Simulation summary

| Compound | Case | Functional | Remark | Initial-state chemical shift of the O 1s binding energy from its mean in the defect-free film [eV] | Change in the atom's initial-state O 1s binding energy on introducing the defect [eV] |
|---|---|---|---|---|---|
| amorphous InGaZnO4 of low density (5.53 g/cm³) | O atom (bonded to 1 In, 1 Ga and 2 Zn; 2.41 Å from the defect) at an O vacancy holding two H (charge 0; as two H on metals; the missing O was bonded to 1 In and 2 Ga; nearest metals Ga at 1.6 Å, In at 2.2 Å, Ga at 2.5 Å, Zn at 2.9 Å and Ga at 3.6 Å) | DFT (r2SCAN) | not checked against measurements; a learned potential made the glass; with the core hole its sign may differ | -0.24 | -0.51 |